Calculated properties

HISS+SOC gives Zn<sub>6</sub>ZrSc (space group P-6m2, #187) a N(E) within ~0.2 eV of E<sub>F</sub> of 0.295 states/eV per atom.
DFT-HSE06 predicts that GaCuZr<sub>4</sub>C<sub>2</sub> (space group P-6m2, #187) (on the lattice of Ti4CuGaC2) has a N(E) within ~0.2 eV of E<sub>F</sub> of 0.315 states/eV per atom.